First-principles data

r2SCAN molecular dynamics predicts that one impact of a neutral 50 eV Ar atom on fluorinated monoclinic HfO2(-111) surface with 18.3 F atoms per nm² (θ = 0°, impact point 0.1 Å from the uppermost Hf atom, impact parameter 0.54 Å to an F at +1.8 Å and 0.10 Å to an Hf at 0 Å relative to the top, T_s = 0 K, depth positive below the highest host atom, negative above) (remark: the total energy wasn't well conserved; one trajectory, not a mean) has a ΔPE at 27.5 fs of 16.45 eV, a ΔPE at 38.2 fs of 13.89 eV, a ΔPE at 70.2 fs of 20.40 eV, a ΔPE at 100.7 fs of 21.52 eV, a ΔPE at 121.2 fs of 21.90 eV and a ΔPE at 152 fs of 20.48 eV.
r2SCAN molecular dynamics gives one impact of a neutral 50 eV Ar atom on Br-terminated Si(100)-(2×1) (one Br per dimer atom) (normal incidence, impact parameter 0.93 Å to Br (2.1 Å above the top) and 0.70 Å to Si (at the top), slab at 0 K, depths below the host's highest atom, negative above it) (remark: one trajectory, not a mean) a ΔPE at 0.8 fs of -0.01 eV, a ΔPE at 5 fs of 0.04 eV, a ΔPE at 9.2 fs of 0.73 eV, a ΔPE at 13.5 fs of 5.00 eV, a ΔPE at 18.2 fs of 18.74 eV and a ΔPE at 20.4 fs of 22.55 eV.